DFT results

Q: What does r2SCAN give for an O atom (bonded to 1 Ga and 2 Zn; 3.05 Å from the defect) at interstitial H (charge -1; as a hydroxyl; nearest metals Zn at 2.5 Å, In at 2.7 Å, Zn at 2.7 Å, Ga at 3.0 Å and Zn at 3.2 Å) in amorphous InGaZnO4 of low density (5.24 g/cm³) (remark: not checked against measurements; a learned potential made the glass; metals trap two of the electrons, and in HSE06 such forms are almost never as stable as charge +1; includes a lasting rearrangement of the glass; without the cell's charged background, about 0.2 eV higher per unit of positive charge; with the core hole its sign may differ)?
A: The initial-state O 1s binding-energy shift (relative to its element's mean in the defect-free film) is -0.34 eV and the initial-state O 1s binding-energy shift (relative to the same atom without the defect) is -0.38 eV.